| Compound | Case | Theory | Remark | per-cell infrared absorption intensity for light polarized normal to the surface [km/mol] |
|---|---|---|---|---|
| α-cristobalite SiO2(101) with a single-silanol density of 4.9 nm⁻² | band of the Hf-O stretch of O bonded to Hf and Ti (mixed with the Hf-O stretch of OH bonded to Hf; one mode per cell) at the reacting site after the step Hf-O-H* + Ti(OMe)4 → Hf-O-Ti(OMe)3* + MeOH (earlier: HfCl4 binds at O-H and loses Cl as HCl, then H2O replaces the grafted group's Cl with OH, releasing HCl (three times)), slab model with a cell area of 1.6 nm² | DFT (PBEsol) | not checked against measurements; the product may have lower forms; less sure, as it couples to atoms that were held | 33 |